First-principles data

crystal & case & method & IP [eV] \\
\hline
Si(111) surface & H-terminated 12.6 Å slab & AM05 & 4.67 \\
Ge₂AsP & ultrathin sheet & PBE+D3(BJ) & 5.35 \\
sellaite (MgF₂) & (100)-oriented surface, thickness t = 11.6 Å & DFT (LDA) & 9.83 \\
cubic AlP(110) surface & thickness t = 11.6 Å & DFT-PBEsol & 5.73 \\